Calculated properties

| crystal | symmetry | case | theory | remark | result |
|---|---|---|---|---|---|
| one Pd atom on free-standing monolayer 1H-MoSe2 with one Mo vacancy | - | at the transition state for passing through | r2SCAN+rVV10 | - | deformation energy of the sheet 0.27 eV |
| aqueous wet-etch step in which two HF together break the Zr-O bond of the ZrO$_{2}$ model Zr(OH)$_{3}$-OZr(OH)$_{3}$ | - | microsolvated by 3 additional H2O, c(preassociated etchant) = 1 mol/L, entering ligand first adds to the metal center | ωB97M-V/SMD//B3LYP-D4 | this method missed its lab check; the metal has fewer neighbors than in many solids, so may react far more easily than its film; the metal may hold too few waters; ωB97M-V's barriers on metals are below measured ones; forms with a further bridge, which can be much lower, were left out | gas-phase electronic part of the Gibbs energy barrier at 25 °C 72.4 kJ/mol; continuum solvation part of the Gibbs energy barrier at 25 °C -10.1 kJ/mol; zero-point part of the Gibbs energy barrier at 25 °C -9.7 kJ/mol; thermal enthalpy part of the Gibbs energy barrier at 25 °C -3.8 kJ/mol; entropic (-TΔS) part of the Gibbs energy barrier at 25 °C 7.6 kJ/mol |
| the gas-phase reaction [Al(vinyl)3]2 → 2 Al(vinyl)3 | - | - | a collision-limit estimate on PBE0-D3(BJ) | not checked against measurements | log10 of an upper bound on the high-pressure rate constant in s⁻¹ (200 °C) 6.2; log10 of an upper bound on the high-pressure rate constant in s⁻¹ (300 °C) 8.2; log10 of an upper bound on the high-pressure rate constant in s⁻¹ (400 °C) 9.7 |
| hexagonal GaN | - | pair made of a Zn-on-Ga substitution and a B-on-Ga substitution (ZnGa–BGa), charge -1, C1 symmetry, local vibrational mode: the 7th highest of 8, in a phonon gap | DFT-r2SCAN | its lab check passed, but had no case like this | isotope shift of the harmonic wavenumber (¹⁰B in place of ¹¹B at the defect's B) 4.3 cm-1 |
| monoclinic (P21/c) HfO2 with Ni on 9.38% of the cation sites and compensating vacancies on 4.69% of the O sites | - | stress-free, one quasi-random Hf29Ni3O61 cell | r2SCAN+rVV10 | an electronic state is unsure | mean Bader charge of Ni 1.31 e; mean Bader charge of Hf 2.71 e; mean Bader charge of O -1.35 e |
| scandium-doped GaN, hexagonal BN-like polymorph with planarity enforced, 25% cation-site doping | - | pinned to the wurtzite polymorph's (0001) surface mesh, biaxial in-plane strain of -1%, cation disorder from a single Ga$_{36}$Sc$_{12}$N$_{48}$ SQS | r2SCAN+rVV10 | - | mean Bader charge of Ga 1.68 e; mean Bader charge of Sc 1.88 e; mean Bader charge of N -1.73 e |
| scission by HF(aq) with CH3COOH(aq) of the Si–N bond in the SiF$_{3}$-N(SiH$_{3}$)$_{2}$ cluster model of SiN_x | - | associative mechanism, 3 additional explicit waters, preformed etchant complex at 1 mol/L | B3LYP-D4/C-PCM | this method missed its lab check; ωB97M-V's Si-N barriers are far below those from measured etch rates | Gibbs energy rise at 25 °C (between the two points that set ωB97M-V's barrier) 36.2 kJ/mol |
| (111) intrinsic stacking fault in a zinc-blende Ga$_{0.5}$Al$_{0.5}$P random alloy | - | segregation not included | DFT-r2SCAN | this method missed its lab check | fault energy 34.1 mJ/m² |
| rhombohedral (R3m) InGaZnO$_{4}$ in which 6.25% of the Ga is replaced by Ta ([Ta] = 7.7×10²⁰ cm⁻³) | - | Ga and Zn on separate crystal planes, periodically arranged neutral dopants, cell fixed to the undoped r2SCAN one, spin-orbit interaction omitted | DFT-r2SCAN | not checked against measurements | mean energy of the second-lowest Ta d level in the conduction band (above the valence band edge) 4.41 eV; bottom of the second-lowest Ta d level in the conduction band (above the valence band edge) 4.35 eV; top of the second-lowest Ta d level in the conduction band (above the valence band edge) 4.46 eV; filling of the second-lowest Ta d level in the conduction band 0.0 %; share on Ta of the second-lowest Ta d level in the conduction band 50 % |
| amorphous SiO2 with 4.1 OH per nm² | - | band of the symmetric Si-O stretch of OH bonded to Si (mixed with the motion of the slab's own bonds; one mode per cell) at the reacting site after the step O-H* + SiMe3Cl → O-SiMe3* + HCl, 1.5 nm² cell | rev-vdW-DF2 | not checked against measurements; one small patch, and a learned potential made the glass; the product may have lower forms | infrared intensity (per cell, field normal to the surface) 90 km/mol |
| gas-phase SiBr$_{4}$ + SiCl$_{3}$ → SiBr$_{3}$ + SiBrCl$_{3}$ abstraction transition state | - | doublet PES | ωB97X-D3(BJ) | - | magnitude of the imaginary frequency 228 cm-1; total Hirshfeld charge on the first reactant's atoms -0.02 e; net spin population on the first reactant's atoms 0.53 |
| ferroelectric orthorhombic phase of ZrO$_{2}$ with 12.5% Ce on cation sites, the dopants in a cluster of adjacent sites | - | σ = 0, Zr$_{28}$Ce$_{4}$O$_{64}$ supercell | DFT-HSE06 | not checked against measurements | mean optical permittivity 4.80 |
| the reaction HCOOH* → CHOH* + O* on Rh(111) | - | - | rev-vdW-DF2 | this method missed its lab check | activation barrier from the adsorbed reactant 1.03 eV; energy of the transition state relative to the gas-phase reactant 0.29 eV |
| gaseous Cu(OH)⁻ | - | doublet, anion of: hydroxocopper | ωB97X-D3(BJ) | - | Hirshfeld charge on the Cu atom -0.46 e; Hirshfeld charge on the hydroxo ligand -0.54 e; Hirshfeld spin population on the Cu atom 0.93; Hirshfeld spin population on the hydroxo ligand 0.07 |
| the gas-phase dissociative electron attachment e⁻ + B(OiPr)3 → B(OiPr)2 + OiPr⁻ | - | - | PBE0-D3(BJ)//ωB97X-D3(BJ) | not checked against measurements | thermochemical threshold energy at 0 K 3.95 eV |
| organosilicate glass (SiCOH) in porous form (methyl:Si = 2:3, cell formula Si$_{27}$C$_{18}$O$_{45}$H$_{54}$) | - | one HF molecule | transition-state theory on r2SCAN on r2SCAN+rVV10 geometries | not checked against measurements; the glass is a bond-switching model; uncertain by an order of magnitude or more; a real film may be far more permeable; in some cells the top is approximate, as no saddle converged, or a lower path may be missing, or one of the path's saddles is unconfirmed, so the barrier may be too low | log10 of the permeability in mol/(m s Pa) (dilute gas, 200 °C, median over 5 cells) -12.1; log10 of the permeability in mol/(m s Pa) (dilute gas, 400 °C, median over 5 cells) -12.4 |
| amorphous In-Ga-Zn-O (In:Ga:Zn = 1:1:2) | - | O atom (bonded to 1 In, 2 Ga and 1 Zn at 1.87 to 2.28 Å), undefected host, quenched structure no. 5 | HSE06 on r2SCAN geometries | such values missed their lab check; a learned potential made the glass | quadrupole coupling C_Q of ¹⁷O 1.75 MHz |
| bare Co(0001) | - | C atom (bonded to 2 F and C, and to Co of the surface; one of 2 alike) of intact adsorbed hexafluorobutadiene, coverage 1.19 per nm² | RPBE ΔSCF on r2SCAN+rVV10 geometries | not checked against measurements | core-level C 1s binding-energy shift (relative to C bonded to 2 F and C in gaseous C4F6, after adding the adsorbate-free surface's work function) -3.28 eV |
| Ir(111) slab with a p(2×2) array of O adatoms in threefold fcc positions (¼ monolayer) | - | C atom (bonded to H, 2 C and Ir, and to Ir of the surface) of intact adsorbed (1,3-cyclohexadiene)(methylcyclopentadienyl)iridium, at a coverage of 0.98/nm² | r2SCAN ΔSCF on r2SCAN+rVV10 geometries | its lab check passed, but had no case like this | core-level C 1s binding energy (from the Fermi level, calibrated to one measured line) 285.01 eV |
| Au adatom (on Se face) on free-standing Janus 2H-MoSSe monolayer | - | - | r2SCAN+rVV10 | - | most stable charge with Fermi level in mid gap 0.00 e |
| I⁺ elimination from NbI$_{2}$⁺ in vacuum to yield NbI | - | - | ωB97M-V//ωB97X-D3(BJ) | not checked against measurements; includes a large, rough spin-orbit shift | dissociation energy at 0 K 5.96 eV |
| Mn occupying an Al site at the coincidence-site-lattice Σ3 (112)[1$\bar{1}$0] symmetric tilt boundary in L1_2 Al$_{3}$Sc | - | A = 1.64 nm² per solute | DFT-r2SCAN | not checked against measurements | segregation energy from a substitutional site in bulk Al3Sc (negative if bound) (most stable site) -0.14 eV |
| bare Ru(0001) slab | - | reaction Ru(dmbd)(CO)3 → Ru(dmbd)(CO)2* + CO* (Ru(dmbd)(CO)3 = tricarbonyl(2,3-dimethylbutadiene)ruthenium) at a full inhibitor layer of bis(dimethylamino)dimethylsilane (bound by SiMe2(NMe2)2 → SiC6H17N2* + ½ H2; 1.9 per nm²), lateral cell area 1.57 nm², under 10 Pa of gas | transition-state theory on rev-vdW-DF2//r2SCAN+rVV10 | not checked against measurements; from a constrained structure, not a true saddle; the inhibitors move aside, over an unknown barrier; the top may be a constrained point on the way into the layer; with estimated vibrations | log10 of the net rate per site in s⁻¹, ignoring competing reactions (150 °C) -15.6; log10 of the net rate per site in s⁻¹, ignoring competing reactions (250 °C) -13.1; log10 of the net rate per site in s⁻¹, ignoring competing reactions (350 °C) -11.4 |
| excess In atom in non-crystalline Si$_{4}$O$_{5}$N$_{2}$ | - | Fermi energy at midgap | DFT-r2SCAN | not checked against measurements; a learned potential made the glass | most stable charge state 1 e |
| gaseous NbF5(PMe3) | - | - | PBE0-D3(BJ) | - | shortest Nb-F distance (centre to ligand) 1.856 Å; longest Nb-F distance (centre to ligand) 1.872 Å; Nb-P distance (centre to ligand) 2.713 Å; intrinsic atomic orbital charge on the central Nb 2.06 e; Bader charge on the central Nb 3.06 e |
| gaseous GaCl3(PH3) | - | name: trichloro(phosphine)gallium | B2GP-PLYP-D3(BJ)//ωB97X-D3(BJ) | not checked against measurements | vertical ionization energy 10.80 eV; adiabatic electron affinity (the anion is in loosely held pieces) 1.27 eV; anion vertical detachment energy (the anion is in loosely held pieces) 3.32 eV |
| AlN | P63mc | cleavage on the (01-12) plane, wurtzite structure, a corrugated cut whose sides interlock by 0.61 Å, with N outermost on both sides | DFT-r2SCAN | - | longitudinal elastic stiffness along the plane's normal 376 GPa |
| reaction of HF$_{2}$⁻(aq) with the low-k SiOCH model cluster Si(CH$_{3}$)(OH)$_{2}$-OH that cleaves the Si–O bond | - | associative attack at 1 molar etchant, with 3 more water molecules included explicitly | ωB97M-V/SMD//B3LYP-D4 | this method missed its lab check | gas-phase electronic part of the Gibbs energy barrier at 25 °C -68.3 kJ/mol; continuum solvation part of the Gibbs energy barrier at 25 °C 66.0 kJ/mol; zero-point part of the Gibbs energy barrier at 25 °C 11.0 kJ/mol; thermal enthalpy part of the Gibbs energy barrier at 25 °C -2.8 kJ/mol; entropic (-TΔS) part of the Gibbs energy barrier at 25 °C 57.7 kJ/mol |
| TiSi$_{2}$ growth by thermal ALD from successive pulses of Ti(CH$_{3}$)Cl$_{3}$, SiH$_{4}$ and H$_{2}$ on a C54-TiSi$_{2}$(111) substrate with Si termination | - | doses: 10 Pa for 2 s then 100 Pa for 10 s then 100 Pa for 10 s, with 5 s purges | a mean-field microkinetic model on r2SCAN+rVV10//rev-vdW-DF2 (worse than guessing on published processes) | this model missed its lab check; the model has no sink for the precursor's carbon, so any that stays limits growth; saturation is unsure, as dense layers rebuild the surface; no growth of TiSi2, with solid SiC favoured; that may be false, as this functional puts deposition too far uphill | net Si growth per cycle (100 °C) 0.00 atoms/nm²; net Ti growth per cycle (100 °C) 0.00 atoms/nm²; net Si growth per cycle (300 °C) 0.00 atoms/nm²; net Ti growth per cycle (300 °C) 0.00 atoms/nm²; net Si growth per cycle (400 °C) 0.00 atoms/nm²; net Ti growth per cycle (400 °C) 0.00 atoms/nm² |
| missing oxygen atom in amorphous In-Zn oxide with an In-to-Zn atomic ratio of 1:5 | - | number of atoms: 150, sample index: 3, Fermi level: CBM, reference: ½O$_{2}$ | DFT-r2SCAN | a learned potential made the glass; not checked against measurements | formation energy at the most stable site (charge 0) 2.88 eV |
| free-standing (101) slab of polar orthorhombic (Pca21) ZrO$_{2}$ with 8 cation layers | - | ε$_{biaxial}$ = +3%, bare slab, polar axis ∥ [001] | r2SCAN+rVV10 | not checked against measurements; includes the effect of the field from its faces' net charge; it may have no barrier to the lower form; only metastable | excess energy per surface area (mean of both faces, relative to the equally strained crystal) 1.875 J/m²; energy relative to the bulk monoclinic (P21/c) phase without strain 672.7 meV per cation; energy above the lowest structure found for this film 7 meV per cation |
| Cu | Fm$\bar{3}$m, cubic | Al in solid solution | DFT-r2SCAN | this method missed its lab check on differences between solutes | equilibrium activation energy of diffusion by vacancies, from its most stable site 1.87 eV |